First-principles data

We ran RPBE on a single osmium atom on the (100) face of iron and found that its distance to the nearest Fe atom (at the easiest hop's saddle) is 2.22 Å, its height above the clean surface's outermost atom (at the easiest hop's saddle) is 1.04 Å, its Bader charge (at the easiest hop's saddle) is -0.62 e and its magnitude of its Hirshfeld spin moment (at the easiest hop's saddle) is 0.97 μB.